| crystal | space group | case | expt. | functional | remark | result |
|---|---|---|---|---|---|---|
| NaHClBr | Cm | +1.5% biaxial strain in the (100) plane | - | HSE06 | - | calculated lowest direct bandgap 5.723 eV |
| TaW2Si6 | C222 | - | - | r2SCAN | - | λ_ep 0.306; mean free path of electrons at room temperature 7.574 nm |
| α-AuTi3 | Pm-3m | - | - | HISS | - | density of states within about 0.2 eV of the Fermi energy 0.984 states/eV per atom; mean magnitude of the group velocity on the Fermi surface 2.643 10⁵ m/s |
| TiCu4Al | Cmmm | - | - | HSEsol | - | bulk elastic modulus 153 GPa |
| Ta2Nb2CN | P3m1 | +2% biaxial strain in the (11-20) plane | - | PBEsol | - | average volume per atom 13.9 A^3/atom |
| Heusler YAu2In | Fm-3m | - | - | r2SCAN | - | density of states within about 0.2 eV of the Fermi energy 0.398 states/eV per atom; mean magnitude of the group velocity on the Fermi surface 8.764 10⁵ m/s |
| NaAgF6 | R-3 | +2% uniaxial strain along [1-100], other dimensions held | - | LDA | - | total energy per atom referenced to zero strain 0.763 meV/atom; axial stress under uniaxial loading (tensile positive) 0.953 GPa |
| Li3Ag | Cmmm | - | - | N12 | - | density of states within about 0.2 eV of the Fermi energy 0.399 states/eV per atom; mean magnitude of the group velocity on the Fermi surface 7.427 10⁵ m/s |
| BaCa3ZnAg | Imm2 | - | - | optB86b-vdW | - | density of states within about 0.4 eV of the Fermi energy 0.900 states/eV per atom |
| K3Hf2ZrTe6 | Cm | - | - | PBEsol | doubtful: it relaxed to a cell whose proportions differ from the given one's by over 8% | density of states within about 0.4 eV of the Fermi energy 0.464 states/eV per atom; Voigt–Reuss–Hill shear modulus 20.90 GPa; aggregate Young's modulus Y (VRH) 53.00 GPa; maximum zone-centre vibrational frequency of the computational cell 204.4 cm-1; ΔE_mix vs. R3m KZrTe2 and R3m KHfTe2 -1.650 meV/atom; Hill-averaged Poisson ratio 0.268 |
| GeSe | I4/mmm | at 2 GPa | GeSe (orthorhombic, Pnma) at ambient pressure: density 5.52 g/cm³ | r2SCAN+rVV10 | - | unit-cell edge length a 3.929 Å; c 11.47 Å; density ρ 5.688 g cm⁻³; mean nearest-neighbour (NN) spacing 2.520 Å; ⟨d_NN⟩ (Ge site, 6-fold coordination) 2.793 Å |
| NaAgSe | F-43m | - | - | PBEsol | - | Voigt–Reuss–Hill shear modulus 17.51 GPa; aggregate Young's modulus Y (VRH) 46.41 GPa; elastic stiffness coefficient c11 66.38 GPa; elastic stiffness coefficient c12 33.06 GPa; elastic stiffness coefficient c44 18.11 GPa; Hill-averaged Poisson ratio 0.325 |